{"formula": "C₉H₁₂O₃S", "sg": "P2₁", "xc": "r2SCAN+rVV10", "⟨q_Bader⟩(C) [e]": 0.24, "⟨q_Bader⟩(H) [e]": 0.10, "⟨q_Bader⟩(O) [e]": -1.19, "⟨q_Bader⟩(S) [e]": 0.22}
{"formula": "NiIrCuGa", "sg": "F-43m", "xc": "r²SCAN", "⟨q_Bader⟩(Ni) [e]": 0.04, "⟨q_Bader⟩(Ir) [e]": -0.92, "⟨q_Bader⟩(Cu) [e]": 0.22, "⟨q_Bader⟩(Ga) [e]": 0.66}
{"formula": "Zn₂Sn₃O₈", "sg": "C2/m", "xc": "r²SCAN", "⟨q_Bader⟩(Zn) [e]": 1.37, "⟨q_Bader⟩(Sn) [e]": 2.53, "⟨q_Bader⟩(O) [e]": -1.29}
{"formula": "La2Pd4Ge3Bi", "sg": "P-4m2", "xc": "r²SCAN", "⟨q_Bader⟩(La) [e]": 1.62, "⟨q_Bader⟩(Pd) [e]": -0.73, "⟨q_Bader⟩(Ge) [e]": -0.13, "⟨q_Bader⟩(Bi) [e]": 0.06}
{"formula": "Pd₉Ga₂Sn", "sg": "P4/mmm", "xc": "r²SCAN", "⟨q_Bader⟩(Pd) [e]": -0.25, "⟨q_Bader⟩(Ga) [e]": 0.69, "⟨q_Bader⟩(Sn) [e]": 0.89}
{"formula": "NaLi₃NiTeO₆", "sg": "C2", "xc": "r2SCAN+U", "⟨q_Bader⟩(Na) [e]": 0.85, "⟨q_Bader⟩(Li) [e]": 0.91, "⟨q_Bader⟩(Ni) [e]": 1.29, "⟨q_Bader⟩(Te) [e]": 3.34, "⟨q_Bader⟩(O) [e]": -1.37}
{"formula": "Sb₄Se₃S₃", "sg": "Pmc2₁", "xc": "r2SCAN+rVV10", "⟨q_Bader⟩(Sb) [e]": 1.14, "⟨q_Bader⟩(Se) [e]": -0.68, "⟨q_Bader⟩(S) [e]": -0.84}
{"formula": "ScZr₃Sn₂C₂", "sg": "P3m1", "xc": "r²SCAN", "⟨q_Bader⟩(Sc) [e]": 1.60, "⟨q_Bader⟩(Zr) [e]": 1.62, "⟨q_Bader⟩(Sn) [e]": -1.01, "⟨q_Bader⟩(C) [e]": -2.23}
{"formula": "BaCu₅Au₇", "sg": "Imm2", "xc": "r²SCAN", "⟨q_Bader⟩(Ba) [e]": 1.32, "⟨q_Bader⟩(Cu) [e]": 0.23, "⟨q_Bader⟩(Au) [e]": -0.35}
{"formula": "K3Mn2USe6", "sg": "C2/m", "xc": "r2SCAN+rVV10", "⟨q_Bader⟩(K) [e]": 0.79, "⟨q_Bader⟩(Mn) [e]": 1.21, "⟨q_Bader⟩(U) [e]": 2.03, "⟨q_Bader⟩(Se) [e]": -1.13}
{"formula": "AgCuIrO₄", "sg": "Imma", "xc": "r2SCAN+U", "⟨q_Bader⟩(Ag) [e]": 0.78, "⟨q_Bader⟩(Cu) [e]": 1.17, "⟨q_Bader⟩(Ir) [e]": 1.95, "⟨q_Bader⟩(O) [e]": -0.98}
{"formula": "VMn₂As₄", "sg": "C2/m", "xc": "r²SCAN", "⟨q_Bader⟩(V) [e]": 1.17, "⟨q_Bader⟩(Mn) [e]": 0.78, "⟨q_Bader⟩(As) [e]": -0.68}
{"formula": "HfNb₃Mo₂", "sg": "P4/mmm", "xc": "r²SCAN", "⟨q_Bader⟩(Hf) [e]": 0.61, "⟨q_Bader⟩(Nb) [e]": 0.22, "⟨q_Bader⟩(Mo) [e]": -0.63}
{"formula": "Ba₂SrLaS₄", "sg": "P2/m", "xc": "r2SCAN+rVV10", "⟨q_Bader⟩(Ba) [e]": 1.35, "⟨q_Bader⟩(Sr) [e]": 1.49, "⟨q_Bader⟩(La) [e]": 1.79, "⟨q_Bader⟩(S) [e]": -1.50}
{"formula": "C₁₄H₁₂Cl₄Sn", "sg": "C2/c", "xc": "r2SCAN+rVV10", "⟨q_Bader⟩(Sn) [e]": 1.69, "⟨q_Bader⟩(C) [e]": -0.06, "⟨q_Bader⟩(H) [e]": 0.08, "⟨q_Bader⟩(Cl) [e]": -0.45}
{"formula": "Mg₃BeAl₈O₁₆", "sg": "P6₃mc", "xc": "r²SCAN", "⟨q_Bader⟩(Mg) [e]": 1.75, "⟨q_Bader⟩(Be) [e]": 1.75, "⟨q_Bader⟩(Al) [e]": 2.58, "⟨q_Bader⟩(O) [e]": -1.73}
{"formula": "BaLa₂F₈", "sg": "P4/mmm", "xc": "r²SCAN", "⟨q_Bader⟩(Ba) [e]": 1.75, "⟨q_Bader⟩(La) [e]": 2.38, "⟨q_Bader⟩(F) [e]": -0.81}
{"formula": "CH₃Cl", "sg": "Cmc2₁", "xc": "r2SCAN+rVV10", "⟨q_Bader⟩(C) [e]": 0.06, "⟨q_Bader⟩(H) [e]": 0.09, "⟨q_Bader⟩(Cl) [e]": -0.32}
{"formula": "Y₂MgPt₃Si₄", "sg": "P-4m2", "xc": "r²SCAN", "⟨q_Bader⟩(Y) [e]": 1.78, "⟨q_Bader⟩(Mg) [e]": 1.59, "⟨q_Bader⟩(Pt) [e]": -2.21, "⟨q_Bader⟩(Si) [e]": 0.37}
{"formula": "La₆CoPtIn₂", "sg": "P-1", "xc": "r²SCAN", "⟨q_Bader⟩(La) [e]": 1.19, "⟨q_Bader⟩(Co) [e]": -1.57, "⟨q_Bader⟩(Pt) [e]": -1.79, "⟨q_Bader⟩(In) [e]": -1.88}
{"formula": "ZrZn11Ga", "sg": "C2/m", "xc": "r²SCAN", "⟨q_Bader⟩(Zr) [e]": 1.40, "⟨q_Bader⟩(Zn) [e]": -0.11, "⟨q_Bader⟩(Ga) [e]": -0.24}
{"formula": "Cr₃GaCN", "sg": "P-3m1", "xc": "r²SCAN", "⟨q_Bader⟩(Cr) [e]": 1.19, "⟨q_Bader⟩(Ga) [e]": -0.48, "⟨q_Bader⟩(C) [e]": -1.49, "⟨q_Bader⟩(N) [e]": -1.60}
{"formula": "Ag3RuO3F3", "sg": "R3", "xc": "r²SCAN", "⟨q_Bader⟩(Ag) [e]": 0.85, "⟨q_Bader⟩(Ru) [e]": 2.20, "⟨q_Bader⟩(O) [e]": -0.86, "⟨q_Bader⟩(F) [e]": -0.72}
{"formula": "Hf₃TiC₄", "sg": "Cmmm", "xc": "r²SCAN", "⟨q_Bader⟩(Hf) [e]": 2.05, "⟨q_Bader⟩(Ti) [e]": 1.81, "⟨q_Bader⟩(C) [e]": -1.99}
{"formula": "ScHf₃Ge₄", "sg": "Pm", "xc": "r²SCAN", "⟨q_Bader⟩(Sc) [e]": 1.47, "⟨q_Bader⟩(Hf) [e]": 1.39, "⟨q_Bader⟩(Ge) [e]": -1.41}
{"formula": "anti-bixbyite zinc nitride", "xc": "r²SCAN", "⟨q_Bader⟩(Zn) [e]": 1.05, "⟨q_Bader⟩(N) [e]": -1.57}
{"formula": "LaPtSn₂", "sg": "Cmcm", "xc": "r²SCAN", "⟨q_Bader⟩(La) [e]": 1.52, "⟨q_Bader⟩(Pt) [e]": -1.47, "⟨q_Bader⟩(Sn) [e]": -0.03}
{"formula": "YHfCu4", "sg": "P4/mmm", "xc": "r²SCAN", "⟨q_Bader⟩(Y) [e]": 1.52, "⟨q_Bader⟩(Hf) [e]": 1.49, "⟨q_Bader⟩(Cu) [e]": -0.75}
{"formula": "SrCaInSn", "sg": "F-43m", "xc": "r²SCAN", "⟨q_Bader⟩(Sr) [e]": 1.28, "⟨q_Bader⟩(Ca) [e]": 1.33, "⟨q_Bader⟩(In) [e]": -1.06, "⟨q_Bader⟩(Sn) [e]": -1.56}
{"formula": "CaNiCu₂", "sg": "R-3m", "xc": "r²SCAN", "⟨q_Bader⟩(Ca) [e]": 1.31, "⟨q_Bader⟩(Ni) [e]": -0.46, "⟨q_Bader⟩(Cu) [e]": -0.43}
{"formula": "Y₂Ru₃Si₅", "sg": "P4/mnc", "xc": "r²SCAN", "⟨q_Bader⟩(Y) [e]": 1.68, "⟨q_Bader⟩(Ru) [e]": -1.03, "⟨q_Bader⟩(Si) [e]": -0.06}
{"formula": "La₅PtAg₄", "sg": "P4/mmm", "xc": "r²SCAN", "⟨q_Bader⟩(La) [e]": 1.36, "⟨q_Bader⟩(Pt) [e]": -1.73, "⟨q_Bader⟩(Ag) [e]": -1.27}